Compound  System  Theory  Remark  Minimum migration energy for one hop [eV]  Dissolution energy at the saddle point of the lowest-barrier hop, relative to bulk Nb [eV]
an extra Nb atom in amorphous TiSi  relaxed from the largest voids, mean over sites  r2SCAN meta-GGA  this method missed its lab check; a learned potential made the glass; single hops understate the barrier to diffusion  1.38  1.30